Computed values

According to r²SCAN+rVV10, wurtzite AlN with La on 33.3% of the cation sites ((0001) film at +2% biaxial strain, one quasi-random Al32La16N48 cell) has a Q_Bader(Al), mean of 2.47 e, a Q_Bader(La), mean of 1.80 e and a Q_Bader(N), mean of -2.25 e.